crystal	symmetry	system	functional	remark	result
triclinic Re2SeTe3	P-1	neutral interstitial oxygen atom, periodic cell with 36 atoms	r2SCAN+rVV10	-	largest atomic shift in the host crystal 0.235 Å
TaW3Se5Te3	P3m1	P substituting for Se (site 1 of 5), 1 in 15	rev-vdW-DF2	-	mean density of states in a window of roughly ±0.4 eV centred on EF 0.343 states/eV per atom
trigonal In3Pd2	P-3m1	manganese-on-palladium substitution, 1 out of 12	r2SCAN	-	net spin magnetic moment per cell 3.873 Bohr magnetons; maximum local spin moment 4.019 Bohr magnetons
Sc3HfPd4	R-3m	-	HSE06	-	mean density of states in a window of roughly ±0.2 eV centred on EF 0.498 states/eV per atom
tetragonal Al2AsIn3Sb4	I-4m2	-	PET-MAD-S 1.6 (machine-learned potential)	-	VRH shear modulus G 24.85 GPa; Young's modulus (Voigt–Reuss–Hill average) 63.77 GPa; elastic modulus C11 86.72 GPa; elastic modulus C12 22.58 GPa; elastic modulus C13 37.69 GPa; elastic modulus C33 71.20 GPa
orthorhombic MoS3SeTa	Pmc2_1	2D sheet, 2 ML	r2SCAN	doubtful	workfunction 6.09 eV
rhombohedral AtBaBiSr	R3m	(11-20) facet, 7.5 Å thin film	HSE06	-	ionization potential 3.53 eV
cubic copper(I) tetrathiophosphate	P-43m	neutral sulfur on the phosphorus site, periodic cell with 32 atoms	PBEsol	-	mean density of states in a window of roughly ±0.4 eV centred on EF 0.362 states/eV per atom
cubic CaF6In	Fm-3m	(001) facet, 17.2 Å thin film	vdW-DF3-opt1	-	calculated bandgap 0.00 eV
monoclinic Bi3SSc6Te2	C2/m	-	vdW-DF-cx	-	calculated bandgap 0.00 eV
tetragonal ditantalum silicide	I4/mcm	palladium-on-tantalum substitution, 1 out of 16	PBEsol	-	mean density of states in a window of roughly ±0.4 eV centred on EF 0.565 states/eV per atom
Co2GaAl	Fm-3m	-	HSE06	-	calculated bandgap 0.00 eV
tetragonal AgCoRu6	P4/mmm	gold-on-cobalt substitution, 1 out of 4	HSE06	-	ΔE_sub 0.60 eV
monoclinic CuPdSr3	P2_1/m	-	HSE06	doubtful: it includes the strain energy of another functional's geometry	ΔHf -0.31 eV per atom
rhombohedral Al2Ga4N3P3	R3	neutral missing gallium atom (next to 3 N and 1 P), periodic cell with 24 atoms	HSE06	-	net spin magnetic moment per cell 1 Bohr magnetons; maximum local spin moment 0.253 Bohr magnetons
monoclinic manganese gallium oxide	C2/m	(110) facet, 11.5 Å thin film	N12	not the ground state	electron affinity (EA) 3.70 eV
Hf3S4Se4Ti	-	niobium-on-hafnium substitution (site 2 of 3) in a sheet, 1 out of 9	LDA	-	workfunction 5.62 eV
orthorhombic BaCaPb4	Pnma	-	r2SCAN	doubtful: the cell and its end members may not have kept one structure	mixing energy relative to BaPb2 and CaPb2 in the Pnma structure 23.77 meV atom⁻¹
tetragonal Ag2AsSbSr	P4/nmm	(100) facet, 11.5 Å thin film	HISS	-	mean density of states in a window of roughly ±0.2 eV centred on EF 0.370 states/eV per atom
MgZn5SSe5	Pm	neutral Mg-on-Zn antisite (site 4 of 5), 24-atom cell, from the pure elements	LDA	doubtful: it includes the strain energy of another functional's geometry	formation enthalpy -0.99 eV
langasite-type Al3Ca3NbO14Si2	-	mercury-on-aluminum substitution, 1 out of 6	r2SCAN	-	net spin magnetic moment per cell 1 Bohr magnetons; maximum local spin moment 0.237 Bohr magnetons
monoclinic Sb16Se5Te	P2/m	-	rev-vdW-DF2	-	ΔHf -0.10 eV per atom
monoclinic Ir2Se2Te4V	Cm	-	PBEsol+DMFT	-	maximum long-time d-shell magnetic moment in the paramagnetic phase 2.276 Bohr magnetons; largest instantaneous d-shell moment m_inst 2.703 Bohr magnetons
monoclinic Pt4SSe4Te3	Pm	2D sheet, 2 ML	r2SCAN+D3(BJ)	-	mean nearest-neighbour distance 2.538 Å; out-of-plane distance between the outermost atoms 18.82 Å; mean layer spacing 10.61 Å